formula	system	theory	remark	activation energy of the reverse reaction, measured from the adsorbed products [eV]	overall barrier including desorption (largest rise from any state to a later one) [eV]
Si(111) with one H on each top Si atom	etch step (*Si)GeI3 + H(g) → *Si• + GeHI3(g) (H• breaking the last Ge-Si back bond, from the Ge side), 1.15 nm² cell	rev-vdW-DF2//r2SCAN+rVV10	r2SCAN+rVV10 missed its lab check on barriers; its electronic state is in doubt; semilocal DFT tends to lower or remove radicals' barriers	1.00	0.42